First-principles data

Cs₂Bi₂V₂MoO₁₂(110) slab (Cc)
functional: r2SCAN
surface energy per unit area: 0.33 J m⁻²

Tl₃MoNF₅ (P1), wavelength: 193
functional: HSE06
193 nm refractive index calculated with the HSE06 hybrid functional: 2.09
double refraction at 193 nm calculated from HSE06 hybrid-functional bands: 0.357

SiTe₂ (I-43m)
functional: r2SCAN
shear modulus μ: 7 GPa
elastic modulus: 18 GPa

CdZnTe₂ (I-42d)
functional: G0W0 from r²SCAN (with r²SCAN's spin-orbit coupling added)
calculated minimum direct band gap (G0W0+SOC): 1.83 eV
calculated minimum direct gap minus fundamental gap from G0W0 with spin-orbit coupling: 0.00 eV

Ca₆CBi₂(10-11) slab (P-3m1)
functional: r2SCAN
surface energy per unit area: 0.54 J m⁻²

Ra2CaWO6 (Fm-3m), (110) surface
functional: r²SCAN+U
ionisation energy: 5.22 eV

Ba₂Hf₂Ge₃O₁₂ (I4₁/acd)
functional: r2SCAN
shear modulus μ: 57 GPa
elastic modulus: 149 GPa

GeSiAs (R-3m)
functional: TASK
calculated E_g^dir − E_g (TASK): 0.23 eV

HgCdAsBr (Pmma)
functional: HSE06
calculated min. direct gap: 2.03 eV

alpha-MgH₂ (P4₂/mnm)
functional: a fit to the RPA's screening (on r²SCAN's bands)
range-separation parameter μ: 1.18 Å⁻¹

Ta₃Mo₄Re (P4/mmm), spin-orbit: if heavy
functional: the bands' velocities (r²SCAN, with PBEsol's spin-orbit correction)
plasma energy ħω_p calculated with r2SCAN, including any SOC shift: 5.73 eV

In₂S₃ (P3₁12)
functional: r2SCAN
shear modulus μ: 31 GPa
elastic modulus: 76 GPa